{"compound": "In3Al3P3Sb2As", "space_group": "P31m, No. 157", "method": "GGA-PBE", "alloy formation enthalpy from the P3m1 parent compounds InAlPAs and InAlPSb [meV/atom]": 1.926, "Hill-averaged shear modulus G_H [GPa]": 28.25, "isotropic Young's modulus in the Voigt–Reuss–Hill (VRH) scheme [GPa]": 72.26, "max. Γ phonon freq. (computed cell) [cm⁻¹]": 334.7}